## La4Sn2Bi [I-42d, #122]
r²SCAN results
log moment slope with log volume: 4.19
hydrostatic bulk modulus: 49.4 GPa

## Sc4NiRu3 [P4/mmm]
r²SCAN results
log moment slope with log volume: 4.53
hydrostatic bulk modulus: 141 GPa

## HfMnSi [Pnma, #62]
r²SCAN results
log moment slope with log volume: 1.22
hydrostatic bulk modulus: 137 GPa

## ScRh2Cu [P4/mmm, #123]
r²SCAN results
log moment slope with log volume: 1.98
hydrostatic bulk modulus: 174 GPa

## TiAuIn2 [P4/mmm]
r²SCAN results
log moment slope with log volume: 6.79
hydrostatic bulk modulus: 95.6 GPa

## AgRhF5 [C2/c]
r²SCAN results
log moment slope with log volume: 0.19
hydrostatic bulk modulus: 32.5 GPa

## Ti5MoCo4 [P4/mmm]
r²SCAN results
log moment slope with log volume: 2.18
hydrostatic bulk modulus: 162 GPa

## TiTaMn2Ir2Al2 [P-4m2, #115]
r²SCAN results
log moment slope with log volume: 3.24
hydrostatic bulk modulus: 228 GPa

## GdEr4Al15 [R-3m, #166]
r²SCAN results
remark: 4f moments left out
log moment slope with log volume: 0.05
hydrostatic bulk modulus: 81.5 GPa

## Ba7SbSe5 [Cmcm, #63]
r2SCAN+rVV10 results
log moment slope with log volume: 0.05
hydrostatic bulk modulus: 33.9 GPa

## YMn6Ge6 [P6/mmm, #191]
r²SCAN results
log moment slope with log volume: 1.03
hydrostatic bulk modulus: 131 GPa

## ordered Ni3Ga0.5Al0.5 [P4/mmm, #123]
r²SCAN results
log moment slope with log volume: 1.04
hydrostatic bulk modulus: 203 GPa